DFT results

Calculations on the dissociation step *CHCHCH → *C$_2$H$_2$ + *CH on the (110) facet of CoSi$_2$ terminated by both Co and Si with rev-vdW-DF2 (remark: not checked against measurements) yield an energy change of the surface reaction, each species adsorbed on its own of 0.79 eV.
With RPBE//rev-vdW-DF2, we obtain for the forward step dmap* + CH$_3$CH$_2$OH* → Hdmap* + CH$_3$CH$_2$O* on copper(111) (Hdmap: 1-dimethylamino-2-propanol, dmap: 1-dimethylamino-2-propoxide) (remark: not checked against measurements) an energy change of the surface reaction, each species adsorbed on its own of 0.08 eV.
With RPBE//rev-vdW-DF2, we obtain for *CH$_3$CCHC → *CH$_2$CCHC + *H over Ir(100) (remark: not checked against measurements) an energy change of the surface reaction, each species adsorbed on its own of 0.05 eV.
With RPBE//r2SCAN+rVV10, we obtain for the ligand transfer F* + HBr → Br* + HF, which hands Br to a top Al atom (originally bonded to 5 F) on α-AlF$_3$(01$\bar{1}$2) at the pentacoordinated surface site (1.92 nm² cell) (remark: not checked against measurements; the ligand ends on another atom) an E(separated products) − E(most strongly bound state found) of 0.93 eV.
Calculations on the reaction SnH3* + H* → SnH2* + H2(g) (elimination from an adsorbed fragment; the group's H leaves with the other site's H) at two bonded surface atoms (Si-SnH3 and Si-H) on Si(110) (rest of the surface covered with H) (1.25 nm² cell) with RPBE//r2SCAN+rVV10 (remark: not checked against measurements; the path's product lies well above the lowest) yield a reaction energy to the separated products of 1.66 eV, a ΔE$_{rxn}$ to the adsorbed products, prior to product desorption of 1.67 eV and a ΔE$_{des}$ (gaseous product) of -0.01 eV.
Calculations on the reaction O-H* + O-SiHMe2* → (O)2SiMe2* + H2 (later ligand exchange; following O-H* + SiH2Me2 → O-SiHMe2* + H2; the grafted Si is bonded to one O of the surface) on amorphous SiO$_2$ with 4.1 OH/nm² (1.45 nm² cell) with HSE06-D3(BJ)//r2SCAN+rVV10 (remark: not checked against measurements; one patch of a glass that a learned potential made) yield a reaction energy to the separated products of -0.46 eV, a reaction energy with products still adsorbed of -0.53 eV and an energy required to desorb the gaseous product of 0.07 eV.
Calculations on the reaction BF2* → BF* + F* on Rh(100) with r2SCAN+rVV10//rev-vdW-DF2 (remark: not checked against measurements) yield an energy change of the surface reaction, each species adsorbed on its own of 0.00 eV.
Calculations on the reaction Al(CH3O)I2* → AlI2* + CH3O* on Al-terminated D023-ZrAl3(110) with rev-vdW-DF2 (remark: this method puts whole depositions too far uphill) yield an energy change of the surface reaction, each species adsorbed on its own of 0.25 eV.